hybrid DFT (HSE06) run on wurtzite AlN, Mn_Al, charge +1, spin 3/2, about Cs symmetry, nucleus: Al with 4 N at 1.87 to 1.93 Å, 3.15 Å from the atom with the most spin, mean of 2 alike (remark: the isotropic part lacks core polarization) finished: isotropic hyperfine parameter a for ²⁷Al = 8.93 MHz, ²⁷Al anisotropic hyperfine constant b (A∥ = a + 2b) = 0.92 MHz
PBEsol on HSE06 geometries run on α-Al2O3 in R-3c, No. 167, Hf_Al-F_O, charge -1, spin 1/2, about C1 symmetry, nucleus: Al with 5 O at 1.81 to 2.05 Å, 2.68 Å from the atom with the most spin (remark: the isotropic part lacks core polarization) finished: isotropic hyperfine parameter a for ²⁷Al = 238 MHz, ²⁷Al anisotropic hyperfine constant b (A∥ = a + 2b) = 14.0 MHz